First-principles data

Q: What does r²SCAN+rVV10 give for wurtzite-type GaN with lithium substituted on 12.5% and tantalum on 12.5% of the cation sites (no applied stress, one SQS realization with cell contents Ga<sub>36</sub>Li<sub>6</sub>Ta<sub>6</sub>N<sub>48</sub>)?
A: The Q<sub>Bader</sub>(N), mean is -1.67 e.